Simulation summary

O_S in free-standing monolayer 2H-MoS2 under 2% biaxial tensile strain was studied in hybrid DFT (HSE06) (remark: a lower bound, as the guest's own compounds aren't counted; not checked against measurements), where its formation energy of the neutral defect under Mo-rich conditions, with μ_O referenced to O2 gas equals -2.19 eV and its formation energy of the neutral defect under S-rich conditions, with μ_O referenced to O2 gas equals -0.75 eV.
Within r2SCAN+rVV10, intralayer Fe interstitial in free-standing monolayer 2H-WSe2 (remark: the same atoms are lower as another defect; not checked against measurements) is found to have a neutral defect formation energy referenced to bcc Fe of 3.80 eV.